Compound; Space group; System; Method; Result
Mo2SSe2Te; P3m1, #156; cell parameters taken from Hf2SSe2Te; r²SCAN; total magnetic moment per atom 0.67 Bohr magnetons per atom
HfTa2Cu; P4/mmm; -; HISS; average volume per atom 17.6 A^3/atom
Heusler Ni2SnTi; -; -; PBEsol+SOC; density of states N(E) averaged over approximately EF ± 0.2 eV 0.660 states/eV per atom
CuIn2PtTi2; P-6m2, #187; -; r²SCAN; average volume per atom 17.0 A^3/atom